| compound | symmetry | system | theory | result |
|---|---|---|---|---|
| Ru₂InP | Pmmn | (001) slab | r2SCAN meta-GGA | E_surf 1.4 J/m2 |
| W₄Al₃B₄ | Immm | - | r2SCAN+rVV10 | volume 11 Å³ per atom |
| ScZrN₂ | I4₁/amd | - | r2SCAN meta-GGA | shear elastic modulus 179 GPa; E-modulus 429 GPa |
| LiZnGaGeP₂S₂ | P2 | - | HSE06 hybrid DFT | theoretical lowest direct bandgap 2.27 eV; density ρ 3.52 g/cm^3; decomposition energy (negative if stable) 30 meV atom⁻¹ |
| LaInSe₂ | Fd-3m | (311) slab | r2SCAN+rVV10 | E_surf 0.6 J/m2 |
| MgZn₄InAlO₈ | P2₁/c | - | r2SCAN, averaged at 300 K, over all directions | average effective mass of holes 2.31 m_e |
| dolomite-type MgSn(BO₃)₂ | - | temperature: 300 | r2SCAN meta-GGA | c-axis lattice thermal conductivity at room temperature from the Boltzmann transport equation with r2SCAN 12.16 W/mK |
| NbMo₂Al | Fm-3m | - | r2SCAN meta-GGA | ratio of the second-largest to the largest principal plasma energy 1; α_sol (flat surface) 39 %; visible light transmission (VLT) at 10 nm film thickness 21 %; plasmonic quality factor −ε_1/ε_2 at 633 nm 0.00; reflectivity at 633 nm 54 %; difference in %R between polarizations (λ = 633 nm) 0 points |
| Cr3SnS8 | R-3m | - | r2SCAN, from the optical spectrum | Drude plasma frequency 1.87 eV |
| La3Al2O7 | I4/mmm | - | r2SCAN+rVV10 | magnetic moment per atom 0.0 μB/atom |
| Ag₂ZnTiTe₄ | I-42m | (101) slab | r2SCAN meta-GGA | E_surf 0.2 J/m2 |
| Ba₂Sc₂O₅ | Pbam | - | first-order quasi-harmonic phonons in HSE06 (with r2SCAN's k-mesh correction) | V(300 K) from first-order QHA with HSE06 15.79 Å³ per atom; fraction of the positive contribution to thermal expansion canceled by modes with negative Grüneisen parameters at room temperature (HSE06) 0.00 % |